amorphous In-Ga oxide (In:Ga = 1:2), H on metal at an O vacancy holding one H (charge +1) by HSE06 on r²SCAN geometries (remark: such values missed their lab check, which had only other elements; a learned potential made the glass; some sites aren't minima in HSE06; some sites include a lasting rearrangement of the glass) => ²H C_Q magnitude (mean of 24 sites) 0.071 MHz, ²H nuclear quadrupole coupling constant C_Q (absolute value, minimum over 24 sites) 0.041 MHz, max. absolute ²H QCC (C_Q, 24 sites) 0.100 MHz, site-to-site variation in the absolute ²H quadrupole coupling constant C_Q (1σ, 24 sites) 0.016 MHz, size of the quadrupole coupling C_Q of ²H, mean over the 5 sites where it's bonded to 1 Ga 0.077 MHz, size of the quadrupole coupling C_Q of ²H, mean over the 6 sites where it's bonded to 2 Ga 0.072 MHz
a-InGaZnO (In:Ga:Zn = 4:1:1), H on metal at an O vacancy holding two H (charge 0) by LAK on r²SCAN geometries (remark: such values missed their lab check, which had only other elements; a learned potential made the glass; some sites include a lasting rearrangement of the glass) => ²H C_Q magnitude (mean of 14 sites) 0.053 MHz, ²H nuclear quadrupole coupling constant C_Q (absolute value, minimum over 14 sites) 0.017 MHz, max. absolute ²H QCC (C_Q, 14 sites) 0.081 MHz, site-to-site variation in the absolute ²H quadrupole coupling constant C_Q (1σ, 14 sites) 0.020 MHz, size of the quadrupole coupling C_Q of ²H, mean over the 7 sites where it's bonded to 2 In 0.061 MHz, size of the quadrupole coupling C_Q of ²H, mean over the 3 sites where it's bonded to 3 In 0.029 MHz
amorphous In-Ga-Zn oxide (In:Ga:Zn = 2:3:1), hydroxyl's H at interstitial H (charge +1) by r²SCAN (remark: such values missed their lab check, which had only other elements; a learned potential made the glass; some sites aren't minima in HSE06; some sites include a lasting rearrangement of the glass) => ²H NQCC magnitude abs(C_Q), averaged over the 6 sites where its O is bonded to 3 In 0.237 MHz, mean magnitude of the ²H quadrupolar coupling constant C_Q over the 9 sites whose O is bonded to 1 In and 1 Ga 0.233 MHz, mean magnitude of the ²H quadrupolar coupling constant C_Q over the 3 sites whose O is bonded to 1 In and 2 Ga 0.218 MHz, size of the quadrupole coupling C_Q of ²H (mean over the 4 sites where its O is bonded to 1 In, 1 Ga and 1 Zn) 0.238 MHz
amorphous In-Ga oxide (In:Ga = 1:1), H on metal at an O vacancy holding two H (charge 0) by LAK on r²SCAN geometries (remark: such values missed their lab check, which had only other elements; a learned potential made the glass; some sites include a lasting rearrangement of the glass) => ²H C_Q magnitude (mean of 16 sites) 0.065 MHz, ²H nuclear quadrupole coupling constant C_Q (absolute value, minimum over 16 sites) 0.029 MHz, max. absolute ²H QCC (C_Q, 16 sites) 0.101 MHz, site-to-site variation in the absolute ²H quadrupole coupling constant C_Q (1σ, 16 sites) 0.020 MHz, size of the quadrupole coupling C_Q of ²H, mean over the 4 sites where it's bonded to 2 In 0.045 MHz, mean abs(C_Q) of ²H over 5 sites coordinated by 1 In and 1 Ga 0.071 MHz
low-density amorphous InGaZnO4 (4.75 g/cm³), H on metal at an O vacancy holding one H (charge -1; with two electrons trapped on metals) by LAK on r²SCAN geometries (remark: such values missed their lab check, which had only other elements; a learned potential made the glass; most sites may ionize in a larger cell; some sites aren't minima in HSE06; some sites include a lasting rearrangement of the glass; most sites are probably less stable than at charge +1) => ²H C_Q magnitude (mean of 26 sites) 0.073 MHz, ²H nuclear quadrupole coupling constant C_Q (absolute value, minimum over 26 sites) 0.047 MHz, max. absolute ²H QCC (C_Q, 26 sites) 0.102 MHz, site-to-site variation in the absolute ²H quadrupole coupling constant C_Q (1σ, 26 sites) 0.014 MHz, size of the quadrupole coupling C_Q of ²H, mean over the 6 sites where it's bonded to 1 Ga 0.076 MHz
a-InGaZnO (In:Ga:Zn = 1:2:1), H on metal at an O vacancy holding two H (charge 0) by LAK on r²SCAN geometries (remark: such values missed their lab check, which had only other elements; a learned potential made the glass; some sites include a lasting rearrangement of the glass) => mean abs(C_Q) of ²H over 3 sites coordinated by 1 In and 1 Zn 0.071 MHz
amorphous ternary oxide containing indium and zinc in a mole ratio of 1 to 1, H on metal at an O vacancy holding one H (charge -1; with two electrons trapped on metals) by HSE06 on r²SCAN geometries (remark: such values missed their lab check, which had only other elements; a learned potential made the glass; most sites may ionize in a larger cell; some sites aren't minima in HSE06; most sites are probably less stable than at charge +1) => size of the quadrupole coupling C_Q of ²H, mean over the 6 sites where it's bonded to 2 Zn 0.055 MHz
amorphous ternary oxide containing gallium and zinc in a mole ratio of 5 to 1, H on metal at an O vacancy holding two H (charge 0) by HSE06 on r²SCAN geometries (remark: such values missed their lab check, which had only other elements; a learned potential made the glass; some sites include a lasting rearrangement of the glass) => ²H C_Q magnitude (mean of 16 sites) 0.077 MHz, ²H nuclear quadrupole coupling constant C_Q (absolute value, minimum over 16 sites) 0.038 MHz, max. absolute ²H QCC (C_Q, 16 sites) 0.105 MHz, site-to-site variation in the absolute ²H quadrupole coupling constant C_Q (1σ, 16 sites) 0.019 MHz, size of the quadrupole coupling C_Q of ²H, mean over the 3 sites where it's bonded to 1 Ga 0.076 MHz, size of the quadrupole coupling C_Q of ²H, mean over the 9 sites where it's bonded to 2 Ga 0.076 MHz